DFT results

At the r2SCAN level, a Ga dopant on a B site in tetragonal W₂B in I4/mcm, No. 140 (1/8 substitution) shows a lattice constant a of 5.634 Å, a lattice constant c of 4.775 Å, a mean distance from the doped site to its 10 nearest neighbours of 2.480 Å and a change in volume per atom of 2.996 %.

At the r2SCANh level, a neutral vacancy on the Sn sublattice (6-fold site) in rhombohedral ordered SnGe₁.₅Si₀.₅N₄ in R3m, No. 160 (cell size N_atoms = 28) shows a calculated widest gap near the Fermi level of 0.337 eV, a net spin moment of the cell of 4 μB and a largest spin moment on one atom of 0.506 μB.